First-principles data

ZrWN2 (space group R-3m) (on the lattice of ZrTiN2) was studied in revPBE, where its DOS within ~0.2 eV of E_F equals 0.453 states/eV per atom and its average Fermi velocity equals 6.363 10⁵ m/s.
Ni2Bi3 (space group P-3m1, trigonal) was studied in r²SCAN, where its DOS within ~0.2 eV of E_F equals 0.624 states/eV per atom.
VGeSi (space group F222, orthorhombic) (+2.4% (010) biaxial strain) was studied in GGA-PBE, where its DOS within ~0.2 eV of E_F equals 0.717 states/eV per atom, its elastic strain energy equals 17.68 meV atom⁻¹ and its avg. in-plane stress (+ = tension) equals 8.021 GPa.
ZrRuSiN (space group R3m, rhombohedral) was studied in r²SCAN, where its DOS within ~0.2 eV of E_F equals 0.598 states/eV per atom and its average Fermi velocity equals 2.931 10⁵ m/s.